DFT results

| Formula | Space group | Case | Functional | Remark | Result |
|---|---|---|---|---|---|
| benzotriazole adsorbed on Si(100)-(2×1), with one H on each dimer atom | - | coverage 0.85 per nm², intact | r2SCAN+rVV10 | - | minimum non-bonding separation of adsorbate C from surface H 2.69 Å |
| amorphous In-Ga-Zn oxide (In:Ga:Zn = 3:1:2) | - | Ga atom (bonded to 5 O; 3.93 Å from the defect) at interstitial H (charge -1; as H on metal; nearest metals In at 1.7 Å, Ga at 2.9 Å, In at 3.0 Å, In at 3.4 Å and In at 3.4 Å) | LAK on r2SCAN geometries | such values missed their lab check; a learned potential made the glass; usually not the lowest form at this charge | ⁷¹Ga QCC (C_Q) -15.0 MHz |
| TiSi₂ | No. 70 | free-standing 0.64 nm thick (001) film, with a the shortest axis and c the longest, 3 atomic layers, with 5.1 Cl atoms/nm² adsorbed in an ordered layer on the top face | r2SCAN | not checked against measurements | adsorption energy per Cl atom relative to ½ Cl₂ (negative = bound, no ZPE) -2.70 eV |
| bond-breaking step that turns adsorbed CH₃CCCCH₃ into adsorbed CH₃CCCCH₂ plus hydrogen adatom on Co/Si-terminated CoSi₂(110) | - | - | rev-vdW-DF2 | this method missed its lab check | forward activation barrier from the adsorbed reactant 0.54 eV |